Computed values

ordered Hf0.125Ti0.875Si [Pm, monoclinic], neutral vacant Ti site (VTi) (site 1 of 7), 32-atom cell
functional: DFT (PBE)
density of states within about 0.4 eV of the Fermi level: 0.480 states/eV per atom

Pt3NiSi4 [Pmc21]
functional: revPBE
density of states within about 0.4 eV of the Fermi level: 0.278 states/eV per atom

ordered Ta0.5Nb0.5C [R-3m, rhombohedral], B on the C site (BC), 1 in 14
functional: r2SCAN meta-GGA
density of states within about 0.4 eV of the Fermi level: 0.315 states/eV per atom

L12 MnNi3
functional: DFT (PBE)
density of states within about 0.4 eV of the Fermi level: 1.021 states/eV per atom
spin polarisation near the Fermi level: -0.77 %
largest spin moment on one atom: 3.193 μB
experimental value: ordered moment = 3.18 μB (powder, for Mn, ordered, W = 0.905, neutron diffraction)